With HISS, we obtain for a single H substituting for one O in amorphous In–Si oxide of composition In:Si = 14:1 (remark: a learned potential made the glass; not checked against measurements) a σ over sites of the H insertion energy per atom, from H2 gas into the vacancy, empty charge state +2, filled charge state +1, E_F = CBM of 0.28 eV.